Computed values

At the DFT-HSE06 level, BeCd<sub>2</sub>SeTe<sub>2</sub> [Cm] shows a calculated minimum direct energy gap of 1.645 eV.
According to PBE0, ClEuH [P4/nmm] (+1% [110] uniaxial strain, lateral dimensions fixed) has a highest spin moment of any atom of 6.818 μ_B.
According to r2SCAN+rVV10, Cl<sub>6</sub>GePb<sub>2</sub> [R-3m] has a min. optical phonon freq. at Γ (imag. as negative) of -111.7 cm^-1.
At the DFT-PBEsol level, CuRh<sub>8</sub> [I4/mmm] shows a density ρ of 12.25 g/cc, a mean nearest-neighbour distance of 2.649 Å, a cell parameter a of 7.984 Å, a lattice parameter c of 3.771 Å and an avg. NN distance at the Cu site (12 neighbors) of 2.670 Å.
According to DFT-PBEsol, Ge<sub>2</sub>Lu<sub>2</sub>O<sub>5</sub> [P-3m1] has a m<sub>e</sub>* of 0.33 mₑ.
According to r2SCAN+D3(BJ), XeC2O4F2 [C2/m] has a m<sub>e</sub>* of 2.12 mₑ.
At the DFT-PBEsol level, Fe<sub>2</sub>PdRu<sub>9</sub> [P4/mmm] shows an average DOS within approximately ±0.4 eV of the Fermi level of 1.121 states/eV per atom, a degree of spin polarisation around E<sub>F</sub> of -6.46 % and a highest spin moment of any atom of 1.145 μ_B.
According to AM05, Ba<sub>5</sub>Mg [C2/m] (remark: doubtful: it includes the strain energy of another functional's geometry) has a formation energy of 0.02 eV atom⁻¹.